Relaxed structures from a DFT study of interstitial Ti in Ge4SeS3 (P-1)

They can include metastable forms and reference structures, such as a clean host or a free molecule. Learned potentials proposed many of the starting structures, and made any amorphous part.

A periodic cell (Ge72S54Se18Ti, charge +4), relaxed in r2SCAN+rVV10:
145
Lattice="6.8548 8.5378 -10.6638 6.9353 8.5062 10.6651 10.3842 -8.4173 -10.6642" pbc="T T T"
Se 17.879 0.933 -17.833
Ge 14.601 1.2 -17.421
Ge 13.094 4.747 -14.658
Ge 14.251 -0.835 -14.643
Ge 16.488 1.89 -14.637
Ge 18.846 4.773 -14.642
Se 14.381 -3.411 -14.357
Se 13.231 2.221 -14.435
S 15.459 5.111 -14.358
S 16.619 -0.519 -14.345
S 21.218 5.143 -14.327
S 13.768 -0.524 -12.297
S 16.1 2.284 -12.273
S 12.616 5.038 -12.272
S 18.357 5.065 -12.282
S 11.439 -3.277 -12.164
S 10.328 2.232 -12.249
Ge 11.376 -0.748 -11.966
Ge 10.243 4.639 -11.953
Ge 15.974 4.694 -11.995
Ge 13.733 1.9 -11.938
Ge 12.577 7.436 -11.874
Ge 18.251 7.463 -11.922
Ge 9.997 -7.498 -10.303
Ge 12.87 -3.92 -10.341
Ge 9.269 -1.617 -9.403
Ge 15.222 -1.542 -9.415
Ge 11.612 1.184 -9.375
Ge 8.12 3.933 -9.385
Ge 13.905 4.012 -9.379
Ge 21.966 6.705 -9.354
S 12.813 -1.902 -9.274
Ge 17.459 1.196 -9.293
Ge 19.672 3.983 -9.333
Ge 10.466 6.663 -9.339
Ge 16.228 6.817 -9.331
Ti 12.127 -6.236 -9.187
S 10.295 -4.82 -9.164
S 21.8 9.145 -9.228
S 9.228 0.787 -9.05
S 11.52 3.583 -9.056
S 8.08 6.372 -9.1
S 13.837 6.43 -9.05
S 16.112 9.245 -9.059
S 15.077 0.823 -9.044
S 17.303 3.598 -9.039
S 19.604 6.391 -9.045
S 10.425 9.134 -8.991
S 7.513 -4.955 -7.029
S 6.372 0.707 -6.965
S 12.195 0.654 -7.026
S 5.217 6.361 -7.011
S 10.974 6.364 -6.982
S 16.744 6.413 -6.968
Se 19.033 9.277 -6.968
Se 15.534 -2.059 -6.943
Se 9.782 -2.036 -6.947
Se 8.59 3.624 -6.887
Se 14.368 3.613 -6.886
Se 13.207 9.275 -6.933
Ge 12.301 -1.749 -6.773
Ge 7.59 6.797 -6.778
Ge 9.875 -4.558 -6.75
Ge 6.52 -1.699 -6.683
Ge 8.737 1.095 -6.665
Ge 14.544 1.08 -6.685
Ge 5.382 3.939 -6.71
Ge 11.114 3.971 -6.677
Ge 16.878 4.013 -6.693
Ge 13.351 6.739 -6.693
Ge 19.12 6.758 -6.691
Ge 15.71 9.67 -6.697
Ge 9.861 9.667 -6.458
Ge 8.459 -1.026 -3.965
Ge 5.098 1.818 -4.046
Ge 10.834 1.873 -3.983
Ge 7.275 4.626 -3.95
Ge 17.649 10.343 -3.974
Ge 14.248 13.24 -3.962
Ge 14.167 -1.001 -3.947
Ge 16.623 1.919 -3.892
Ge 13.067 4.655 -3.902
Ge 18.839 4.663 -3.905
Ge 9.653 7.534 -3.93
Ge 15.42 7.539 -3.934
Ge 11.872 10.311 -3.903
Se 8.62 10.664 -3.761
Se 5.216 -0.679 -3.709
Se 10.968 -0.649 -3.749
Se 16.718 -0.583 -3.685
Se 9.765 5.016 -3.678
S 17.799 7.926 -3.661
Se 14.374 10.728 -3.69
S 7.423 2.229 -3.638
S 13.208 2.239 -3.638
Se 15.585 5.015 -3.58
S 12.018 7.906 -3.62
S 16.613 13.581 -3.646
S 18.972 2.282 -3.399
S 2.3 -0.69 -1.557
S 8.071 -0.644 -1.578
S 13.77 -0.61 -1.594
S 4.6 2.167 -1.577
S 10.337 2.186 -1.601
S 9.121 7.861 -1.585
S 14.924 7.898 -1.579
S 11.463 10.739 -1.554
S 15.981 2.242 -1.493
S 6.785 5.059 -1.519
S 12.635 5.06 -1.541
S 13.724 13.6 -1.533
Ge 4.539 4.545 -1.352
Ge 7.973 1.761 -1.277
Ge 13.5 1.779 -1.28
Ge 12.527 7.496 -1.267
Ge 6.727 7.552 -1.309
Ge 11.277 13.152 -1.293
Ge 13.756 15.919 -1.331
Ge 2.337 1.637 -1.208
Ge 10.271 4.603 -1.191
Ge 9.085 10.284 -1.244
Ge 14.888 10.308 -1.204
Ge 15.955 4.719 -1.035
Ge 11.605 1.162 1.227
Ge 5.966 1.141 1.258
Ge 8.215 3.956 1.316
Ge 13.902 4 1.306
Ge 10.462 6.813 1.277
Ge 12.786 9.616 1.336
S 5.805 3.539 1.556
S 11.537 3.579 1.617
S 8.086 6.373 1.591
S 13.844 6.417 1.597
S 10.402 9.223 1.626
S 12.675 12.038 1.598
S 2.841 3.357 3.423
S 8.677 3.535 3.678
S 7.565 9.157 3.728
Se 10.94 6.411 3.772
Se 9.787 12.04 3.828
Ge 5.22 3.81 3.865
Ge 7.686 6.735 3.947
Ge 11.054 3.886 3.989
Ge 9.939 9.509 3.99
Ge 9.674 7.42 6.628

A periodic cell (Ge32S24Se8Ti, charge +4), relaxed in r2SCAN+rVV10:
65
Lattice="2.3529 -11.3034 -0.0003 -11.5463 -0.0593 -0.0006 -3.515 2.8268 -10.6645" pbc="T T T"
Ge -12.726 -7.357 -10.409
Ge -4.709 -4.46 -9.799
Ge -6.917 -7.451 -9.49
Ge -2.272 -1.709 -9.468
Ge -10.208 -4.652 -9.353
Ge -8.077 -1.737 -9.428
Ge -11.484 1.003 -9.383
Ge -5.646 0.998 -9.306
S -3.336 -7.801 -9.165
S -12.65 -5.148 -9.191
S -7.026 -4.997 -9.213
S -4.698 -2.074 -9.213
S -9.286 -7.886 -9.084
S -10.425 -2.249 -9.119
S -13.879 0.65 -9.086
S -8.047 0.673 -9.101
Ti -2.368 -6.311 -7.713
S -9.792 -5.033 -7.01
Se -7.585 -2.115 -6.963
S -10.915 0.575 -7.033
S -5.183 0.688 -6.97
Se -6.496 -7.799 -6.913
S -4.089 -4.923 -6.924
Se -1.81 -1.988 -6.884
Ge -7.422 -4.627 -6.76
Se -0.635 -7.723 -6.68
Ge -9.616 -7.413 -6.717
Ge -10.798 -1.816 -6.738
Ge -5.087 -1.723 -6.747
Ge -8.563 0.966 -6.716
Ge -2.816 1.002 -6.7
Ge -4.327 -7.285 -5.848
Ge -1.915 -4.198 -5.755
Ge -9.773 -9.654 -4.115
Ge -5.392 -3.818 -4.05
Ge -8.848 -1.153 -4.055
Ge -7.721 -6.825 -3.995
Ge -3.066 -1.023 -4.015
Ge -4.054 -9.539 -3.934
Ge -1.785 -6.845 -3.885
Ge -11.031 -3.969 -3.947
Se -12.076 -0.842 -3.812
Se -6.329 -0.724 -3.807
S -7.448 -9.234 -3.731
Se -10.872 -6.475 -3.697
Se -5.197 -6.343 -3.664
S -8.675 -3.571 -3.746
S -2.974 -3.484 -3.727
S -1.692 -9.214 -3.628
S 1.166 -9.151 -1.651
S -5.756 -3.543 -1.68
S -9.191 -0.756 -1.665
S -4.553 -9.262 -1.57
S -8.017 -6.381 -1.616
S 0.118 -3.568 -1.561
S -3.437 -0.724 -1.625
Ge -6.937 -9.659 -1.409
S -2.21 -6.409 -1.417
Ge -8.145 -3.933 -1.355
Ge -11.543 -1.218 -1.361
Ge -1.235 -9.663 -1.293
Ge -5.825 -1.144 -1.284
Ge -10.365 -6.76 -1.225
Ge -4.573 -6.903 -0.92
Ge -2.194 -4.009 -0.938

A periodic cell (Ge32S24Se8Ti, charge +4), relaxed in r2SCAN+rVV10:
65
Lattice="2.3529 -11.3034 -0.0003 -11.5463 -0.0593 -0.0006 -3.515 2.8268 -10.6645" pbc="T T T"
Ge -11.646 1.159 -10.465
Ge -1.243 -7.332 -9.665
Ge -8.04 -1.774 -9.454
Ge -6.726 -7.442 -9.414
Ge -4.572 -4.553 -9.37
Ge -2.211 -1.772 -9.356
Ge -10.307 -4.624 -9.345
Ge -5.748 1.06 -9.342
S -9.159 -8.02 -9.19
S -12.757 -4.972 -9.171
S -3.563 -7.8 -9.14
S -6.939 -5.037 -9.094
S -10.418 -2.195 -9.1
S -4.597 -2.127 -9.098
S -8.14 0.634 -9.059
S -13.716 0.665 -9.119
Ti -10.243 -9.28 -7.608
Se -0.646 -7.743 -6.976
S -4.068 -4.945 -7.028
Se -7.507 -2.179 -6.963
Se -6.396 -7.802 -6.935
S -9.812 -4.898 -6.884
Se -1.773 -2.052 -6.887
S -5.297 0.659 -6.89
S -10.933 0.627 -6.779
Ge -3.901 -7.347 -6.731
Ge -7.371 -4.681 -6.7
Ge -1.714 -4.582 -6.721
Ge -10.814 -1.826 -6.717
Ge -5.016 -1.77 -6.713
Ge -8.515 1.014 -6.682
Ge -9.864 -7.024 -5.9
Ge -3.273 1.139 -5.815
Ge -8.719 -1.275 -4.153
Ge -1.959 -6.702 -4.056
Ge -5.302 -3.878 -4.057
Ge -4.242 -9.575 -4.01
Ge -11.041 -3.865 -4.023
Ge -9.836 -9.594 -3.878
Ge -7.622 -6.85 -3.931
Ge -3.027 -1.119 -3.933
Se -5.139 -6.417 -3.808
Se -6.281 -0.786 -3.768
S -7.487 -9.238 -3.658
S -1.801 -9.153 -3.739
Se -10.964 -6.418 -3.718
S -8.636 -3.631 -3.745
S -2.921 -3.491 -3.737
Se -12.088 -0.786 -3.735
S -2.26 -6.344 -1.684
S -5.732 -3.584 -1.659
S -9.308 -0.694 -1.679
S -4.575 -9.214 -1.629
S -7.938 -6.439 -1.558
S 0.027 -3.553 -1.643
S -3.413 -0.718 -1.573
S 1.235 -9.229 -1.477
Ge -8.105 -4.02 -1.419
Ge -6.957 -9.535 -1.308
Ge -4.633 -6.774 -1.289
Ge -2.372 -3.936 -1.35
Ge -5.776 -1.192 -1.317
Ge -0.138 -1.182 -1.262
Ge -1.164 -9.63 -1.198
Ge -10.23 -6.908 -0.872

A periodic cell (Ge32S24Se8Ti, charge +2), relaxed in r2SCAN+rVV10 with forces of up to 0.18 eV/Å left:
65
Lattice="2.3529 -11.3034 -0.0003 -11.5463 -0.0593 -0.0006 -3.515 2.8268 -10.6645" pbc="T T T"
Ge -10.221 -4.184 -10.227
Ge -1.618 -7.231 -10
Ge -6.845 -7.439 -9.449
Ge -7.918 -1.777 -9.419
Ge -2.269 -1.792 -9.412
Ge -11.439 0.895 -9.354
Ge -5.644 0.988 -9.362
Ge -4.626 -4.619 -9.335
S -13.031 -5.011 -9.187
S -10.337 -2.115 -9.202
S -3.604 -7.901 -9.118
Ti -10.832 -6.363 -9.094
S -7.029 -5.033 -9.111
S -4.643 -2.184 -9.069
S -13.823 0.577 -9.109
S -8.016 0.601 -9.094
S -9.145 -7.992 -8.919
S -9.926 -5.136 -7.17
Se -0.542 -7.679 -7.119
S -4.201 -4.984 -6.968
S -10.872 0.482 -7.002
S -5.11 0.663 -7.012
Se -6.36 -7.859 -6.943
Se -7.546 -2.196 -6.919
Se -1.766 -2.146 -6.942
Ge -7.507 -4.745 -6.781
Ge -1.793 -4.699 -6.768
Ge -10.771 -1.938 -6.759
Ge -2.726 1.069 -6.777
Ge -5.008 -1.762 -6.691
Ge -8.505 0.914 -6.735
Ge -3.905 -7.366 -6.632
Ge -9.802 -7.333 -6.212
Ge -4.091 -9.526 -4.021
Ge -11.044 -3.881 -3.975
Ge -5.285 -3.873 -3.995
Ge -8.79 -1.147 -4.007
Ge -3.078 -1.089 -3.969
Ge -9.804 -9.575 -3.883
Ge -7.617 -6.818 -3.858
Ge -1.879 -6.719 -3.947
Se -6.305 -0.742 -3.751
S -1.727 -9.139 -3.7
Se -10.889 -6.408 -3.706
Se -5.139 -6.421 -3.734
S -2.914 -3.495 -3.661
Se -12.084 -0.762 -3.723
S -8.666 -3.549 -3.647
S -7.462 -9.199 -3.42
S -4.522 -9.187 -1.571
S -2.103 -6.34 -1.575
S -5.757 -3.535 -1.615
S 0.024 -3.457 -1.594
S -9.186 -0.747 -1.564
S -3.471 -0.658 -1.605
S 1.06 -9.128 -1.515
S -8.086 -6.327 -1.462
Ge -1.375 -9.557 -1.333
Ge -2.361 -3.917 -1.304
Ge -8.133 -3.82 -1.285
Ge -11.579 -1.138 -1.256
Ge -6.784 -9.722 -1.192
Ge -4.558 -6.736 -1.24
Ge -5.813 -1.128 -1.243
Ge 1.015 -6.68 -1.079

A periodic cell (Ge32S24Se8Ti), relaxed in r2SCAN+rVV10 with forces of up to 0.15 eV/Å left:
65
Lattice="2.3529 -11.3034 -0.0003 -11.5463 -0.0593 -0.0006 -3.515 2.8268 -10.6645" pbc="T T T"
Ge -13.831 -1.709 -9.594
Ge -6.875 -7.415 -9.409
Ge -1.077 -7.353 -9.382
Ge -10.178 -4.584 -9.355
Ge -4.45 -4.593 -9.375
Ge -8.024 -1.734 -9.385
Ge -11.476 1.03 -9.322
Ge -5.675 1.052 -9.289
S -3.464 -7.823 -9.097
S -6.848 -4.988 -9.078
S -12.616 -4.926 -9.131
S -4.642 -2.167 -9.128
S -13.888 0.741 -9.15
S -9.27 -7.852 -9.047
S -10.401 -2.215 -8.958
S -8.084 0.673 -9.045
S -9.659 -5.022 -7.005
S -3.862 -5.036 -7.007
Se -2.041 -1.567 -7.007
Se -6.382 -7.766 -6.921
Se -7.531 -2.112 -6.915
S -10.939 0.575 -6.949
S -5.128 0.643 -6.942
Se -0.71 -7.411 -6.825
Ge -1.451 -4.839 -6.843
Ge -9.668 -7.424 -6.691
Ge -3.851 -7.439 -6.724
Ge -7.292 -4.635 -6.72
Ge -4.97 -1.745 -6.684
Ge -8.596 1.004 -6.668
Ge -2.717 0.981 -6.703
Ge -10.575 -1.837 -6.565
Ti -1.31 -2.872 -5.137
Ge -3.32 -0.928 -4.102
Ge -9.981 -9.629 -4.025
Ge -4.174 -9.514 -3.99
Ge -7.71 -6.801 -3.972
Ge -5.369 -3.87 -4.001
Ge -8.996 -1.088 -3.968
Ge -1.926 -6.71 -3.946
Se -5.184 -6.397 -3.764
Ge -11.02 -4.044 -3.777
Se -6.419 -0.752 -3.76
S -7.585 -9.205 -3.684
S -1.796 -9.133 -3.666
Se -10.905 -6.497 -3.726
S -8.748 -3.526 -3.698
Se -12.112 -0.924 -3.728
S -2.98 -3.468 -3.564
S -3.521 -0.648 -1.671
S -4.669 -9.177 -1.604
S 1.122 -9.203 -1.629
S -8.076 -6.362 -1.587
S -2.289 -6.359 -1.561
S -5.796 -3.528 -1.616
S -9.279 -0.708 -1.558
S 0.035 -3.576 -1.424
Ge -7.062 -9.594 -1.314
Ge -1.275 -9.56 -1.305
Ge -4.701 -6.764 -1.259
Ge -8.178 -3.942 -1.298
Ge -5.886 -1.092 -1.259
Ge -10.446 -6.853 -1.221
Ge -0.082 -1.146 -1.154
Ge -2.362 -3.988 -1.067

A periodic cell (Ge32S24Se8Ti, charge -2, atomic moments summing to 1.4 μB), relaxed in r2SCAN+rVV10 with forces of up to 0.11 eV/Å left:
65
Lattice="2.3529 -11.3034 -0.0003 -11.5463 -0.0593 -0.0006 -3.515 2.8268 -10.6645" pbc="T T T"
Ge -7.251 -7.529 -10.432
Ge -4.493 -4.089 -10.444
Ge -1.118 -7.338 -9.454
Ge -2.235 -1.718 -9.384
Ge -11.447 0.961 -9.356
Ge -5.749 1.06 -9.423
Ti -5.37 -6.204 -9.268
Ge -7.833 -2.087 -9.326
S -9.264 -7.965 -9.162
Ge -10.14 -4.805 -9.218
S -4.609 -2.038 -9.182
S -12.724 -5.024 -9.09
S -10.269 -2.375 -9.071
S -13.828 0.606 -9.066
S -8.072 0.636 -9.139
S -3.44 -7.839 -8.999
S -7.326 -4.666 -8.925
Se -6.35 -7.652 -7.099
S -4.122 -5.073 -7.143
S -10.871 0.585 -7.019
S -5.119 0.622 -7.015
Se -0.548 -7.809 -6.927
Se -1.734 -2.147 -6.914
S -9.915 -5.081 -6.826
Ge -1.769 -4.714 -6.781
Se -7.554 -2.002 -6.781
Ge -8.489 1.106 -6.839
Ge -9.575 -7.473 -6.72
Ge -10.723 -1.828 -6.736
Ge -5.017 -1.78 -6.733
Ge -2.775 0.994 -6.695
Ge -7.481 -4.608 -6.615
Ge -3.95 -7.335 -6.471
Ge -7.531 -6.853 -4.003
Ge -5.215 -3.974 -4.03
Ge -9.905 -9.522 -3.909
Ge -1.818 -6.759 -3.875
Se -4.962 -6.535 -3.877
Ge -10.964 -3.947 -3.941
Ge -8.783 -1.239 -3.891
Ge -3.096 -1.09 -3.9
Ge -4.134 -9.562 -3.838
S -7.514 -9.283 -3.717
S -2.838 -3.484 -3.705
Se -12.146 -0.743 -3.69
Se -10.866 -6.439 -3.57
S -8.588 -3.632 -3.574
Se -6.313 -0.757 -3.565
S -1.759 -9.151 -3.412
S -7.53 -6.596 -1.624
S -2.357 -6.164 -1.589
S -5.495 -3.995 -1.649
S 0.042 -3.496 -1.589
S -9.232 -0.77 -1.556
S -4.777 -9.144 -1.546
S 1.194 -9.104 -1.51
S -3.491 -0.688 -1.497
Ge -7.132 -9.64 -1.323
Ge -5.07 -6.426 -1.277
Ge -7.867 -4.229 -1.255
Ge -2.378 -3.759 -1.33
Ge -11.586 -1.167 -1.2
Ge -1.093 -9.648 -1.145
Ge -10.318 -6.639 -1.031
Ge -5.914 -1.264 -1.044

A periodic cell (Ge72S54Se18Ti, charge -2, atomic moments summing to 1.4 μB), relaxed in r2SCAN+rVV10:
145
Lattice="6.8548 8.5378 -10.6638 6.9353 8.5062 10.6651 10.3842 -8.4173 -10.6642" pbc="T T T"
Se 17.793 0.974 -17.776
Ge 14.593 1.192 -17.42
Ge 14.303 -0.885 -14.619
Ge 16.52 1.78 -14.625
Ge 13.079 4.791 -14.588
Ge 18.943 4.783 -14.611
Se 13.197 2.276 -14.369
Se 14.316 -3.387 -14.266
S 15.458 5.111 -14.292
S 13.769 -0.517 -12.271
S 16.113 2.255 -12.255
S 10.23 2.354 -12.254
S 11.278 -3.161 -12.221
S 12.576 5.114 -12.226
S 18.381 5.067 -12.247
Ge 11.338 -0.724 -11.993
Ge 10.171 4.743 -11.969
Ge 16 4.666 -11.952
Ge 13.738 1.875 -11.893
Ge 12.506 7.511 -11.864
Ge 18.283 7.472 -11.88
Ge 12.767 -3.943 -10.485
Ge 15.098 -1.561 -9.379
Ge 11.594 1.191 -9.361
Ge 8.149 3.997 -9.368
Ge 13.886 4.03 -9.408
Ge 19.721 4 -9.357
Ge 16.222 6.836 -9.355
Ge 10.399 6.853 -9.404
Ti 11.903 -6.064 -9.293
Ge 9.438 -1.868 -9.288
Ge 17.461 1.155 -9.314
Ge 21.963 6.845 -9.336
S 12.716 -1.892 -9.211
S 21.77 9.245 -9.187
S 11.523 3.622 -9.066
S 17.343 3.57 -9.065
S 8.023 6.43 -9.112
S 13.839 6.438 -9.072
S 16.094 9.242 -9.07
S 9.988 -4.512 -8.956
S 9.269 0.792 -9.044
S 15.075 0.832 -9.042
S 19.592 6.403 -9.047
S 10.323 9.255 -8.948
S 13.197 -4.949 -7.158
S 6.427 0.672 -6.97
S 12.197 0.73 -7
S 5.199 6.388 -6.974
S 10.965 6.418 -7.034
S 16.746 6.392 -6.992
Se 13.188 9.284 -6.976
S 7.403 -4.948 -6.859
Se 15.525 -2.02 -6.89
Se 14.398 3.634 -6.922
Se 8.593 3.678 -6.895
Se 18.997 9.268 -6.919
Se 9.748 -1.901 -6.778
Ge 12.295 -1.695 -6.775
Ge 7.574 6.875 -6.754
Ge 9.825 -4.499 -6.65
Ge 6.574 -1.737 -6.706
Ge 8.819 1.091 -6.728
Ge 14.541 1.106 -6.677
Ge 5.388 3.981 -6.674
Ge 11.109 4.031 -6.708
Ge 16.904 3.995 -6.705
Ge 13.326 6.771 -6.708
Ge 19.116 6.76 -6.684
Ge 15.678 9.657 -6.704
Ge 9.795 9.753 -6.454
Ge 10.732 1.904 -3.957
Ge 13.071 4.658 -3.974
Ge 9.734 7.52 -4
Ge 15.423 7.564 -4.007
Ge 11.928 10.226 -3.993
Ge 17.62 10.428 -3.957
Ge 8.423 -1.025 -3.913
Ge 14.253 -1.043 -3.933
Ge 5.004 1.935 -3.9
Ge 16.537 1.962 -3.855
Ge 7.408 4.611 -3.911
Ge 18.771 4.742 -3.875
Se 9.955 4.989 -3.862
Se 14.452 10.549 -3.863
Ge 14.272 13.121 -3.919
Se 15.63 4.992 -3.81
Se 5.118 -0.594 -3.677
Se 10.916 -0.619 -3.687
S 7.39 2.192 -3.671
S 13.114 2.229 -3.698
S 12.091 7.846 -3.696
S 17.807 8.022 -3.699
Se 8.631 10.662 -3.732
S 16.633 13.639 -3.666
Se 16.705 -0.543 -3.561
S 6.302 7.792 -3.62
S 10.939 13.521 -3.599
S 18.884 2.367 -3.373
S 15.043 7.745 -1.661
S 8.017 -0.614 -1.551
S 13.774 -0.599 -1.586
S 10.214 2.267 -1.583
S 12.826 4.986 -1.624
S 9.267 7.853 -1.603
S 11.501 10.603 -1.597
S 14 12.964 -1.552
S 2.214 -0.63 -1.499
S 4.549 2.299 -1.508
S 15.829 2.405 -1.549
S 7.503 4.9 -1.537
Ge 7.866 1.815 -1.301
Ge 13.471 1.822 -1.326
Ge 10.057 4.697 -1.309
Ge 15.61 5.037 -1.282
Ge 6.935 7.238 -1.263
Ge 12.7 7.362 -1.32
Ge 14.755 10.512 -1.312
Ge 9.149 10.228 -1.242
Ge 11.601 13.003 -1.243
Ge 2.271 1.723 -1.129
Ge 4.562 4.804 -1.134
Ge 13.583 15.877 -1.081
Ge 16.932 1.138 0.199
Ge 5.811 1.192 1.192
Ge 11.614 1.169 1.256
Ge 10.523 6.767 1.287
Ge 12.858 9.578 1.342
Ge 8.189 3.931 1.352
Ge 14.086 3.877 1.427
S 11.545 3.545 1.621
S 5.777 3.594 1.562
S 13.951 6.31 1.612
S 8.122 6.357 1.63
S 10.448 9.197 1.621
S 12.71 12.017 1.628
S 8.654 3.528 3.694
S 7.582 9.154 3.714
Se 10.981 6.394 3.772
Se 9.81 12.044 3.801
Ge 5.153 3.83 3.907
Ge 11.073 3.843 3.949
Ge 7.673 6.742 3.992
Ge 9.967 9.501 3.977
Ge 9.548 7.5 6.769

A periodic cell (Ge32S24Se8Ti, charge -1, atomic moments summing to 0.8 μB), relaxed in r2SCAN+rVV10 with forces of up to 0.11 eV/Å left:
65
Lattice="2.3529 -11.3034 -0.0003 -11.5463 -0.0593 -0.0006 -3.515 2.8268 -10.6645" pbc="T T T"
Ge -7.893 -2.035 -9.509
Ge -2.41 -1.623 -9.536
Ge -6.732 -7.503 -9.4
Ge -12.506 -7.41 -9.401
Ge -4.49 -4.676 -9.364
Ge -10.218 -4.517 -9.379
Ge -11.228 1.008 -9.156
Ge -5.407 0.978 -9.187
S -9.141 -7.872 -9.099
S -3.317 -7.899 -9.074
S -12.627 -4.992 -9.118
S -6.841 -5.044 -9.074
S -4.698 -2.273 -9.088
S -10.357 -2.152 -9.078
S -2.945 0.756 -9.118
S -8.818 0.9 -8.944
S -3.929 -5.05 -7.019
S -9.706 -5.032 -7.033
Se -7.542 -2.134 -7.003
Se -1.8 -2.054 -7.037
Se -6.334 -7.732 -6.87
Se -0.547 -7.727 -6.889
S -5.377 0.646 -6.862
Ge -1.559 -4.579 -6.773
S -11.124 0.673 -6.761
Ge -9.537 -7.434 -6.747
Ge -3.792 -7.449 -6.686
Ge -7.325 -4.692 -6.727
Ge -10.846 -1.761 -6.717
Ge -5.071 -1.82 -6.686
Ge -2.948 1.028 -6.687
Ge -8.715 1.027 -6.508
Ge -5.147 -3.916 -4.063
Ge -11.128 -3.838 -4.068
Ge -3.046 -1.074 -4.077
Ge -8.908 -1.003 -4.034
Ge -9.895 -9.431 -3.942
Ge -1.888 -6.755 -3.916
Ge -7.652 -6.622 -3.924
S -2.782 -3.492 -3.857
Ge -4.125 -9.575 -3.802
Se -5.102 -6.442 -3.823
Se -12.084 -0.692 -3.831
Se -10.931 -6.357 -3.738
S -8.793 -3.395 -3.729
S -1.742 -9.141 -3.551
S -7.529 -9.042 -3.635
Se -6.382 -0.835 -3.575
S -0.051 -3.404 -1.663
S -3.267 -0.681 -1.687
S 1.239 -9.067 -1.56
S -2.307 -6.229 -1.55
S -8.043 -6.107 -1.587
S -5.353 -3.807 -1.617
S -9.38 -0.598 -1.65
S -4.606 -9.203 -1.501
Ge -2.347 -3.864 -1.521
Ge -7.005 -9.499 -1.275
Ge -8.507 -3.557 -1.333
Ge -0.233 -0.929 -1.343
Ge -1.123 -9.626 -1.209
Ge -10.358 -6.669 -1.236
Ge -4.721 -6.679 -1.216
Ge -6.543 -1.817 -1.247
Ti -4.037 -2.401 -0.169

A periodic cell (Ge72S54Se18Ti, charge +3, atomic moments summing to 0.8 μB), relaxed in r2SCAN+rVV10:
145
Lattice="6.8548 8.5378 -10.6638 6.9353 8.5062 10.6651 10.3842 -8.4173 -10.6642" pbc="T T T"
Se 17.876 0.895 -17.797
Ge 14.534 1.211 -17.384
Ge 14.261 -0.864 -14.641
Ge 16.486 1.865 -14.639
Ge 13.087 4.742 -14.645
Ge 18.857 4.77 -14.641
Se 14.379 -3.432 -14.354
Se 13.237 2.214 -14.424
S 16.629 -0.542 -14.337
S 15.456 5.097 -14.346
S 21.224 5.13 -14.32
S 13.78 -0.548 -12.29
S 16.11 2.271 -12.27
S 12.605 5.038 -12.265
S 18.361 5.056 -12.282
S 10.325 2.228 -12.244
S 11.449 -3.31 -12.142
Ge 11.389 -0.784 -11.953
Ge 10.226 4.639 -11.955
Ge 15.978 4.684 -11.988
Ge 13.745 1.873 -11.931
Ge 12.569 7.442 -11.878
Ge 18.261 7.46 -11.926
Ge 12.877 -3.96 -10.307
Ge 9.937 -7.21 -10.094
Ge 9.259 -1.649 -9.421
Ge 15.222 -1.569 -9.417
Ge 11.628 1.156 -9.373
Ge 8.135 3.937 -9.396
Ge 13.914 3.988 -9.386
Ge 21.98 6.763 -9.353
S 12.81 -1.918 -9.274
Ge 17.464 1.186 -9.299
Ge 19.685 3.991 -9.345
Ge 10.479 6.668 -9.318
Ge 16.228 6.803 -9.331
S 10.167 -4.874 -9.221
S 21.722 9.204 -9.164
S 9.241 0.757 -9.056
S 11.537 3.554 -9.055
S 8.09 6.362 -9.085
S 16.096 9.226 -9.053
S 15.083 0.801 -9.047
S 17.314 3.59 -9.04
S 13.841 6.405 -9.045
S 19.612 6.4 -9.046
S 10.476 9.092 -8.951
S 7.438 -4.938 -7.005
Se 9.789 -2.086 -6.969
S 12.192 0.633 -7.02
S 6.371 0.707 -6.974
S 10.995 6.323 -6.963
S 5.221 6.369 -7.01
S 16.75 6.395 -6.968
Se 15.535 -2.068 -6.944
Se 8.609 3.589 -6.9
Se 14.378 3.596 -6.889
Se 13.213 9.25 -6.929
Se 18.984 9.266 -6.939
Ge 9.821 -4.625 -6.8
Ge 12.303 -1.778 -6.784
Ge 7.604 6.781 -6.761
Ge 6.511 -1.699 -6.69
Ge 8.743 1.068 -6.678
Ge 14.54 1.061 -6.687
Ge 5.382 3.95 -6.719
Ge 11.13 3.933 -6.677
Ge 16.886 3.996 -6.689
Ge 13.365 6.72 -6.682
Ge 19.122 6.748 -6.687
Ge 15.702 9.656 -6.686
Ge 9.808 9.7 -6.303
Ge 8.452 -1.039 -3.96
Ge 5.095 1.816 -4.033
Ge 10.831 1.857 -3.987
Ge 7.275 4.609 -3.956
Ge 17.656 10.328 -3.96
Ge 14.238 13.224 -3.957
Ge 14.198 -1.009 -3.946
Ge 16.628 1.881 -3.884
Ge 13.077 4.646 -3.914
Ge 18.83 4.641 -3.878
Ge 9.662 7.51 -3.928
Ge 15.427 7.526 -3.936
Ge 11.891 10.292 -3.898
Se 10.964 -0.669 -3.758
Se 5.204 -0.684 -3.711
Se 16.731 -0.611 -3.682
S 7.43 2.213 -3.655
Se 9.77 4.993 -3.694
Se 8.619 10.652 -3.748
Se 14.389 10.704 -3.706
S 13.206 2.229 -3.644
Se 15.582 5.011 -3.588
S 12.024 7.886 -3.626
S 17.805 7.912 -3.647
S 16.605 13.584 -3.645
S 18.972 2.263 -3.39
S 8.07 -0.643 -1.579
S 13.773 -0.611 -1.587
S 4.623 2.152 -1.584
S 10.344 2.176 -1.61
S 12.632 5.047 -1.551
S 9.145 7.839 -1.578
S 14.926 7.897 -1.583
S 13.736 13.548 -1.56
S 2.298 -0.701 -1.533
S 15.956 2.255 -1.487
S 6.812 5.044 -1.525
S 11.481 10.706 -1.545
Ge 7.97 1.767 -1.287
Ge 13.498 1.781 -1.284
Ge 4.551 4.526 -1.332
Ge 6.745 7.524 -1.299
Ge 12.539 7.48 -1.272
Ge 11.325 13.129 -1.289
Ge 2.351 1.612 -1.189
Ge 10.27 4.591 -1.204
Ge 9.116 10.256 -1.222
Ge 14.885 10.308 -1.213
Ge 13.697 15.913 -1.234
Ge 15.948 4.712 -1.026
Ge 11.584 1.144 1.245
Ge 5.956 1.097 1.251
Ge 8.18 3.936 1.317
Ge 13.868 3.988 1.317
Ge 10.459 6.792 1.277
Ge 12.794 9.614 1.328
Ti 1.861 2.16 1.53
S 5.778 3.511 1.565
S 11.5 3.563 1.614
S 8.081 6.361 1.595
S 13.828 6.411 1.594
S 10.407 9.212 1.618
S 12.685 12.041 1.592
S 2.823 3.377 3.479
S 8.653 3.525 3.677
S 7.566 9.158 3.722
Se 10.932 6.406 3.768
Se 9.793 12.041 3.814
Ge 5.218 3.799 3.879
Ge 11.029 3.877 3.988
Ge 7.684 6.735 3.959
Ge 9.942 9.507 3.985
Ge 9.642 7.434 6.691
